According to rVV10, SnGeSSe3 [P3m1] has a ΔE_f of -0.22 eV per atom. According to AM05, Pb4S2SeTe [I-4m2] has a ΔE_f of -0.44 eV per atom. At the vdW-DF-cx level, Hf2TiSnC4 [P3m1, no. 156] shows a ΔE_f of -0.06 eV per atom. At the LAK level, SrIrCoSi2 [I-4m2] shows a ΔE_f of -0.61 eV per atom. At the SCAN level, AlPt2Zn2Ga2 [R-3m] (remark: doubtful: it includes the strain energy of another functional's geometry) shows a ΔE_f of -0.55 eV per atom. At the PET-OMAD-S (machine-learned potential) level, AuInSn [P4/nmm, no. 129] shows a ΔE_f of -0.12 eV per atom. At the DFT-PBEsol level, MgZnS2 [Pmn21] shows a ΔE_f of -1.08 eV per atom. According to PET-OMat-S (machine-learned potential), Hf2ZnC [P63/mmc] has a ΔE_f of -0.61 eV per atom. According to DFT-r2SCAN, BaCaP2As2 [P-1, no. 2] has a ΔE_f of -0.82 eV per atom. At the r2SCAN-L level, inverse Heusler Mn2NiGa [F-43m] shows a ΔE_f of -0.08 eV per atom. At the DFT-r2SCAN level, CdBiP [C2, no. 5] shows a ΔE_f of 0.01 eV per atom. At the SevenNet-l3i5 (machine-learned potential) level, Rb2KPdCl5F [Cm, no. 8] shows a ΔE_f of -1.54 eV per atom. According to DFT (LDA), Zn2PbSeS3 [Cm, no. 8] has a ΔE_f of -0.49 eV per atom. According to DFT-PBEsol, Fe3Ag3O4 [R-3m] (remark: not the ground state) has a ΔE_f of -0.14 eV per atom. At the RPA@r2SCAN level, InPbSb2 [R-3m, no. 166] shows a ΔE_f of 0.03 eV per atom. According to PET-OMAD-S (machine-learned potential), Ti3GaAl2 [Cmmm] has a ΔE_f of -0.45 eV per atom.